DFT results

## WRhIr2 [Amm2]
r²SCAN results
optical absorption per unit volume of a small spherical particle in water between 400 and 700 nm: 5.9 μm²/μm³
optical absorption per unit volume of a small spherical particle in water between 700 and 1350 nm: 3.3 μm²/μm³

## Pd$_{5}$S$_{2}$ [C2/c, #15]
r²SCAN results
optical absorption per unit volume of a small spherical particle in water between 400 and 700 nm: 20 μm²/μm³
optical absorption per unit volume of a small spherical particle in water between 700 and 1350 nm: 6.2 μm²/μm³